According to DFT (PBEsol), Cu2O4Sc in I41/a has a mass density of 5.741 g/cm³, a ⟨d_NN⟩ of 1.908 angstrom, a lattice constant a of 5.415 angstrom, a length of lattice vector c of 9.315 angstrom and an average Sc-site bond length (8 nearest neighbors) of 2.236 angstrom.